Calculated properties

interstitial O in amorphous InGaZnO4 (cooled at 270 K/ps), at a site where it rests at charge 0 as a peroxide ion, with O bonded to Zn at 1.91 Å, Ga at 2.05 Å, and O bonded to Ga at 1.98 Å, Zn at 1.99 Å by r2SCAN meta-GGA (remark: a learned potential made the glass; not checked against measurements, and a related check on crystals missed; the RPA puts such levels lower in energy; one site in one model) → Ec − ε(0/2-) 0.87 eV